r²SCAN run on MgSc₂C (space group #166) finished: reflection dip wavelength λ_dip = 700 nm, R_min at the reflectivity dip = 46 %